Calculated properties

CdBi2 (Pnnm)
functional: r2SCAN+rVV10
ΔHf: 0.08 eV per atom

GdMgPt (P-62m)
functional: r²SCAN
magnitude of the Mg quadrupole coupling constant: 3.26 MHz
max. NQR freq. (Mg): 0.896 MHz

C₆H₁₈N₈O₆S₂ (P1̄)
functional: r2SCAN+rVV10
C 2p PDOS per atom integrated over occupied states: 1.8
band center ε_2p − E_VBM of occupied C states: -6.34 eV
H 1s PDOS per atom integrated over occupied states: 0.4
band center ε_1s − E_VBM of occupied H states: -7.85 eV
O 2p PDOS per atom integrated over occupied states: 4.8
band center ε_2p − E_VBM of occupied O states: -3.64 eV

Zr2Pd2AlBi (I-42d)
functional: r²SCAN
Zr 4d PDOS per atom integrated over occupied states: 2.9
band center ε_4d − E_VBM of occupied Zr states: -1.97 eV
Pd 4d PDOS per atom integrated over occupied states: 9.2
band center ε_4d − E_VBM of occupied Pd states: -3.85 eV
Al 3p PDOS per atom integrated over occupied states: 2.5
band center ε_3p − E_VBM of occupied Al states: -1.75 eV

MgTi₂CrIr₂Al₂ (P4̄m2)
functional: r²SCAN
computed width of the forbidden gap in the insulating spin sub-band: 0.38 eV

PbAmI₄ (C2/m)
functional: r2SCAN+rVV10
electron effective mass along [010]: 0.24 m_e
electron effective mass me* at 13° from the (001) normal: 0.80 m_e
electron effective mass along a direction 13° from [100]: 2.1 m_e

C18H16Cl2N4O2S2 (P-1)
functional: r2SCAN+rVV10 shifted to the HSE06 gap
long-wavelength refractive index: 1.88
ε_inf: 3.53
589 nm refractive index: 1.95
long-wavelength refractive-index anisotropy: 0.452
589 nm birefringence: 0.526
Abbe's number: 15

HfTi₃Zn₂ (P4/mmm)
functional: r²SCAN
imaginary part of the interband dielectric function at 3 eV: 13
imaginary part of the interband dielectric function at 5 eV: 8.0

TbNi12B6 (R-3m)
functional: r²SCAN
ħω_p (intraband, unscreened): 3.36 eV
lowest unscreened intraband plasma energy over electric-field directions: 3.24 eV
lowest bulk plasmon energy: 13.45 eV
localised surface plasmon Q factor (−ε1/ε2) for 633 nm light: 0.32
total solar absorptance of an opaque surface: 40 %
light transmittance τv of a 10 nm layer: 29 %

Sc₄Ni₃Ga (R3̄m)
functional: r²SCAN
Sc 3d PDOS per atom integrated over occupied states: 1.9
Sc 3d-band center vs. EF (occupied states): -2.08 eV
Ni 3d PDOS per atom integrated over occupied states: 8.9
Ni 3d-band center vs. EF (occupied states): -2.00 eV
Ga 4s PDOS per atom integrated over occupied states: 1.3
Ga 4s-band center vs. EF (occupied states): -6.75 eV

Ca₂Ni₄ZnGe₃ (P4̄m2)
functional: r²SCAN
bandwidth of hyperbolic dispersion: 0.00 eV
mean imaginary part of the interband dielectric function from 800 to 2500 nm: 33

LaY₃S₄ (Pm3̄m)
functional: r²SCAN
remark: metallic, and in good metals electrons carry most of the heat
K/G: 2.11
compressional wave velocity: 5.58 km/s
shear wave velocity: 3.01 km/s
average speed of sound: 3.35 km/s
T_Debye: 355 K
theoretical minimum κL: 0.81 W m-1 K-1

FeNiPt₄ (Cmmm)
functional: r²SCAN
Bader volume averaged over Fe sites: 9.2 Å3
Bader volume averaged over Ni sites: 10.0 Å3
Bader volume averaged over Pt sites: 16.4 Å3

PrCo₂Ga (P2/m)
functional: r²SCAN
Ga 4p PDOS per atom integrated over occupied states: 2.5
Ga 4p-band center vs. EF (occupied states): -3.00 eV

SrCu₂Si (Cmcm)
functional: r²SCAN
worst-axis ρ0λ: 15.1 ×10⁻¹⁶ Ω m²

CaAu₄Sn₅ (Immm)
functional: r²SCAN
imaginary part of the interband dielectric function at 0.5 eV: 86
imaginary part of the interband dielectric function at 0.75 eV: 49
imaginary part of the interband dielectric function at 1 eV: 43
imaginary part of the interband dielectric function at 1.25 eV: 28
imaginary part of the interband dielectric function at 1.5 eV: 25
imaginary part of the interband dielectric function at 2 eV: 19